Simulation summary

When the etch step (*O)3SiCl + HF(g) + H2O(g) → (*O)2SiClF + *OH + H2O(g) (HF breaking the Si-O back bond, with H2O as the proton's relay) on low-cristobalite SiO2(101) carrying 4.9 single silanol (≡Si–OH) sites per nm² (simulation cell of 1.63 nm²) is calculated with HSE06-D3(BJ)//r2SCAN+rVV10 with a CCSD(T) cluster correction (remark: r2SCAN+rVV10 missed its lab check on barriers; a better way to the gas may need less; a higher saddle may lie on the way; a lower path may exist), the overall energy barrier (largest increase from any state to a subsequent one, including desorption) is 1.74 eV.
When an ordered monolayer of the thiol C12H26S (R-SH → RS* + ½ H2, R = dodecyl) on adsorbate-free TiN(100) (molecular coverage 3.74 nm⁻², 1 per periodic cell) is calculated with optB88-vdW on rev-vdW-DF2 geometries (remark: not checked against measurements), the reaction energy per molecule relative to the uncoated surface and gas-phase molecules (negative = favorable) is -2.55 eV.
We ran r2SCAN meta-GGA on an In atom (bonded to 5 O; 2.85 Å from the defect) at interstitial H (charge -1; as a hydroxyl; nearest metals In at 2.5 Å, In at 2.6 Å, Zn at 2.6 Å, Zn at 2.8 Å and In at 2.9 Å) in amorphous In-Ga-Zn-O (In:Ga:Zn = 1:1:2) (remark: such values missed their lab check, which had only other elements; a learned potential made the glass; metals trap two of the electrons, and in HSE06 such forms are almost never as stable as charge +1) and found that its ¹¹⁵In NMR quadrupolar coupling parameter C_Q is -341 MHz and its quadrupolar asymmetry parameter ηQ is 0.80.
We ran rev-vdW-DF2 on an ordered monolayer of the carboxylic acid C11H5F17O2 (R-COOH → RCOO* + ½ H2, R = 1H,1H,2H,2H-perfluorodecyl) on clean W(110) (molecular coverage 2.36 nm⁻², 1 per periodic cell) (remark: this kind of calculation missed its lab check; such tilts were far too large) and found that its polar angle of the tail axis measured from the substrate normal is 55 degrees.